First-principles data

With r²SCAN, we obtain for ScPtZn (Pnma) a planar-surface αs of 39 %, a −ε′/ε″ (633 nm) of 0.02 and an optical reflectance for 633 nm light of 55 %.

With r2SCAN+rVV10, we obtain for CaAu (Cmcm) a planar-surface αs of 39 %, a −ε′/ε″ (633 nm) of 0.83 and an optical reflectance for 633 nm light of 62 %.